NaCaCoH₆(1 1 0) surface (space group No. 216), 4.9 Å thick layer by PBEsol -> theoretical direct band gap 2.333 eV
W₃Mo₄ (space group No. 139), V(Mo)× center (site 1 of 2), Mo-rich case, periodic cell with 35 atoms by r2SCAN -> formation energy E_f 3.46 eV
V5Sb4 (space group I4/m), (110) surface, 20.7 Å film by PBEsol -> E_vac − E_F 4.34 eV
Rb₂AsOF₅ (space group No. 107), V(Rb)× center, 36-site supercell, all Δμ = 0 relative to the elemental phases by HSE06 (remark: doubtful: it includes the strain energy of another functional's geometry) -> formation energy E_f 5.98 eV
NiAl₂(1 0 0) surface (space group No. 71), 4.7 Å thick layer by r2SCAN -> E_vac − E_F 4.53 eV
Fe₃CoNi (space group No. 160) by PBEsol (remark: not the ground state) -> net spin moment 1.63 Bohr magnetons per atom
BaNi₂Si (space group No. 194), V(Ni)× center, 32-site supercell, all Δμ = 0 relative to the elemental phases by r2SCAN -> formation energy E_f 1.02 eV
distrontium cerium oxide (Sr₂CeO₄) (space group No. 55), (0 1 0) surface plane, 5.1 Å thick layer by HSE06 -> theoretical direct band gap 4.035 eV
CaPtAl(1 0 0) surface (space group No. 62), 10.6 Å thick layer by PET-OMat-S (machine-learned potential) -> specific surface energy 1.10 J/m²
zinc-blende indium mononitride, Cr(In) center, 1-in-16 replacement by PBEsol -> substitution energy E_sub -0.25 eV
niobium hemicarbide (Nb₂C) (space group No. 164) by BLYP -> electronic density of states near the Fermi level (within about 0.4 eV) 0.531 states/eV per atom
GaAl₃N₂P₂ (space group No. 156) by PBEsol -> volume 15.3 A^3/atom